Computed values

formula  space group  case  method  remark  result
isolated slab with 8 metal-atom layers built from bulk ferroelectric Pca21 ZrO2 in the (110) orientation  -  bulk P along [001], 3 surface oxygen per face per 37 Å² cell replaced, each by 2 fluorine atoms  r2SCAN+rVV10  not checked against measurements; it may have no barrier to the lower form; only metastable  distance between cation planes 1 and 2, counting from the side with the higher vacuum potential 1.774 angstrom; distance between cation planes 2 and 3, counting from the side with the higher vacuum potential 1.994 angstrom; distance between cation planes 3 and 4, counting from the side with the higher vacuum potential 1.695 angstrom; distance between cation planes 4 and 5, counting from the side with the higher vacuum potential 1.988 angstrom; distance between cation planes 5 and 6, counting from the side with the higher vacuum potential 1.664 angstrom; distance between cation planes 6 and 7, counting from the side with the higher vacuum potential 2.003 angstrom
a shorted capacitor of polar (Pca21) Hf0.5Zr0.5O2 (001) between W(110) electrodes  -  8 cation planes thick, ordered alloy, bcc W strained to fit the film, abrupt single-domain model, polarization counted from cubic fluorite, with 1 O removed for each outermost cation at its top interface  r2SCAN+rVV10  not checked against measurements  interface-averaged electron Schottky barrier in the up-polarized state minus that in the down-polarized state -0.80 eV; up-polarity energy with respect to down polarity 0.51 J/m2; VTE at which both polarities are equally favorable in energy (first-order estimate) -0.50 V
beta-Si3N4  -  zirconium at the silicon position (Zr(Si)), ground-state configuration in each charge state  DFT (r2SCAN)  not checked against measurements  P_min (q = 0), lowest principal value of the elastic dipole tensor Pij (P > 0 for expansion) 14.5 eV; median of the three elastic dipole tensor eigenvalues for the defect with charge 0 (positive when the crystal tends to expand) 21.8 eV; largest principal value of the elastic dipole tensor in charge state 0 (positive for lattice expansion) 25.3 eV
Ga interstitial in a-AlN  -  Fermi level in the centre of the gap  DD-PBE0 on r2SCAN geometries  not checked against measurements; a learned potential made the glass  equilibrium charge state 1 e
low-density non-crystalline InGaZnO4 (mass density 5.24 g/cm³)  -  In atom (neighbours O at 2.07, 2.14, 2.16, 2.20, 2.28 and 2.60 Å; nearest metal Ga at 2.88 Å; 3.92 Å from the defect) at an O vacancy (charge +2; the missing O was bonded to 1 In, 1 Ga and 1 Zn; nearest metals Zn at 2.2 Å, Ga at 3.0 Å, Zn at 3.4 Å, In at 3.4 Å and Zn at 3.4 Å)  LAK on r2SCAN geometries  such values missed their lab check, which had only other elements; a learned potential made the glass; the structure isn't a minimum in HSE06; includes a lasting rearrangement of the glass; the sign means little, as η is near 1  QCC C_Q for In-115 -294 MHz; EFG tensor asymmetry 0.95
exit-channel complex of the gas-phase CoCl2 + AlH3 → CoHCl + AlH2Cl ligand exchange  -  2S + 1 = 4  ωB97X-D3(BJ)  -  Co-Cl internuclear distance for the bond broken in going from reactants to products 2.32 angstrom; Mayer bond order for the cobalt–chlorine bond that undergoes cleavage in the reaction 0.54; Al-H internuclear distance for the bond broken in going from reactants to products 4.63 angstrom; Mayer bond order for the aluminum–hydrogen bond that undergoes cleavage in the reaction 0.00; d(Co–H) for the bond formed by the reaction 1.56 angstrom; Mayer bond order (MBO) of the Co–H bond created during the reaction 1.00
TaN  P-6m2, #187  silver at the tantalum position (Ag(Ta))  DFT (r2SCAN)  -  partial charge on silver from Bader analysis 0.27 e; Ag magnetic moment 0.0 μB; relaxation volume ΔV_rel 2.2 Å³; closest Ag-N contact 2.39 angstrom; closest Ag-Ta contact 2.83 angstrom
the reaction CH4* → CH3* + H* on Rh(111) precovered with 7.9 CH3 per nm²  -  1.01 nm² cell  rev-vdW-DF2  this method missed its lab check on clean surfaces' barriers; the barrier may be too high, as the path starts above the reactants' lowest state; the layer rearranges into a higher form than its reference, and a lower one may exist; the search may have missed a lower arrangement of the layer  ETS − EIS, with the adsorbed reactant as initial state 1.58 eV; ETS relative to the gas-phase reactant 1.46 eV; transition-state destabilisation relative to the clean surface, both energies referenced to the gas (positive = less stable) 0.99 eV
PH3 adsorbed on a free monolayer of WS2  -  coverage 0.72 per nm², intact  r2SCAN+rVV10  -  Bader net charge on the adsorbed molecule or its fragments 0.01 e; vacuum-level change caused by the adsorbate -0.09 eV
HfO2:(La,Ta) in the polar Pca2₁ phase, on 12.5% and 12.5% of cation sites respectively  -  σ = 0, one Hf24La4Ta4O64 SQS supercell, coherent polarization reversal with polar/spacer layer exchange  r2SCAN+rVV10  not checked against measurements; the polar phase is strongly distorted  energy barrier to polarisation reversal, ΔEb 26.2 meV per formula unit; total energy change on polarization reversal with the dopant configuration frozen -16.2 meV per formula unit; ½ΔP on switching, c-axis component 40.4 μC cm⁻²
splitting of SiCl2N(CH3)2* into N(CH3)2* and SiCl2* on the CoSi2(111) surface with silicon as the outermost layer  -  -  rev-vdW-DF2  not checked against measurements  ΔE of reaction with adsorbates at infinite separation 0.39 eV
the gas-phase dissociation Si2H5Cl → SiH2ClSiH2 + H  -  parent molecule: chlorodisilane  B2GP-PLYP-D3(BJ)//ωB97X-D3(BJ)  not checked against measurements  bond cleavage energy at 0 K 3.67 eV
the reaction SiCH3* → CH3* + Si* on Si-terminated Mo3Si(110)  -  -  optB88-vdW//rev-vdW-DF2  the same calculation in rev-vdW-DF2 missed its lab check  ETS − EIS, with the adsorbed reactant as initial state 1.10 eV
the gas-phase reaction InMe3(C2H4) → InMe3 + C2H4  -  -  PBE0-D3(BJ)  a ligand is only loosely held  initial-state In-C bond length for the ligand that is lost 2.926 angstrom; Σ(Wiberg-Mayer bond orders) to the leaving ligand 0.19; atoms-in-molecules (AIM) charge on the leaving ligand in the reactant 0.05 e; vertical electronic dissociation energy (unrelaxed fragments) 36 kJ/mol
bare Mo(110)  -  MoCl5 adsorbed on a full inhibitor layer of diethyl sulfide (bound by Et2S → C2H5S* + C2H5*; 2.6 per nm²), 1.54 nm² cell  r2SCAN+rVV10  the inhibitors move aside, over an unknown barrier  shortest adsorbate–surface Cl–Mo distance (Cl of the adsorbate, Mo of the surface) 2.49 angstrom; minimum distance between molybdenum atoms of the molecule and surface molybdenum atoms 2.60 angstrom; vertical position of the precursor's Mo atom relative to the topmost non-hydrogen atom of the unperturbed layer, positive above -2.2 angstrom; adsorbate net charge from Bader analysis -2.00 e
In on Si's site with added H near the interface of SiO2 on Si(001)  -  3.6 Å into the Si from interface 1  HISS  one site in one model; not checked against measurements  reaction energy ΔE for passivation with a reservoir of H2 molecules (Fermi level in the middle of the silicon band gap, negative when exothermic) 0.09 eV
Mo/TiC(100) (single adatom, bare surface)  -  -  r2SCAN+rVV10  -  adatom–C bond length (shortest) at the lowest-barrier diffusion transition state 1.78 angstrom; perpendicular height at the transition state for the most favourable hop, referenced to the clean surface's highest atom 1.73 angstrom; Bader charge in the transition state (TS) of the easiest hop 0.26 e; absolute value of the Hirshfeld-projected spin moment on the adatom, easiest-hop TS 0.00 μB
bare, unpassivated (110) RuAl  -  Cl atom (bonded to Al and 2 Ru of the surface; one of 2 alike) of reacted PCl3 (split into P (on Al and Ru) and 3 × Cl (on Al and Ru)), adsorbed at an areal density of 1.00/nm²  RPBE ΔSCF on r2SCAN+rVV10 geometries  its lab check passed, but had no case like this; other products may be lower  binding energy of the Cl 2p3/2 photoemission line (zero at the Fermi level, calibrated using one measured line) 198.86 eV
amorphous CaMgSi2O6  -  -  r2SCAN+rVV10  a learned potential made the glass  computed E_LUMO − E_HOMO, including tail states 4.70 eV
2×1-reconstructed Si(001) with unrebonded SB steps, otherwise H-terminated  -  reaction NH3(g) → NH2* + H* (dissociative adsorption) at two neighbouring atoms of a step's edge (bare Si and bare Si), 4.73 nm² slab cell  r2SCAN+rVV10  not checked against measurements  adsorption energy before reaction, E(adsorbed) − E(separated) -1.44 eV; E_rxn (product vs. separated reactants) -2.48 eV
gas-phase dissociative ionization e⁻ + IrCp(C2H4)(CO) → IrCp(C2H4) + CO⁺ + 2 e⁻  -  -  PBE0-D3(BJ)//ωB97X-D3(BJ)  not checked against measurements  minimum energy thermochemically required for the reaction at 0 K 16.79 eV
Ru  P63/mmc, #194  isolated 0.43 nm thick (0001) slab, 2-layer slab  DFT (r2SCAN)  -  relaxed interlayer distance between layers 1 and 2 from the top 1.978 angstrom
non-crystalline HfO2 with 6.7 surface OH groups per square nanometer  -  reaction O-H* + GeH4 → O-GeH3* + H2, 10 Pa gas pressure, 1.19 nm² cell  transition-state theory on ωB97M-V//r2SCAN+rVV10  r2SCAN+rVV10 missed its lab check on sticking probabilities; one patch of a glass that a learned potential made  activation energy of the reaction from the adsorbed state, from the local Arrhenius slope at 250 °C 1.57 eV; log k (base 10, k in s⁻¹) for the surface reaction from the adsorbed state at 250 °C -4.8; log10(k_−1/s⁻¹) for the reverse step at 250 °C -1.3; base-10 logarithm of the reactive sticking coefficient, 250 °C -15.4
gaseous SeCl(NCO)  -  name: chloro(isocyanato)selenium  ωB97X-D3(BJ)  -  ZPE 0.396 eV; ω_min (harmonic) 23 cm⁻¹; highest harmonic frequency ω_max 2344 cm⁻¹